DFT results

When an In atom (bonded to 5 O; 3.72 Å from the defect) at an O vacancy (charge 0; the missing O was bonded to 1 In, 1 Ga and 1 Zn; nearest metals In at 1.4 Å, Ga at 1.4 Å, Zn at 2.6 Å, Zn at 3.4 Å and Zn at 3.5 Å) in low-density non-crystalline InGaZnO₄ (mass density 5.24 g/cm³) is calculated with HSE06 on r2SCAN geometries (remark: such values missed their lab check, which had only other elements; a learned potential made the glass), the quadrupole coupling C_Q of ¹¹⁵In is 211 MHz.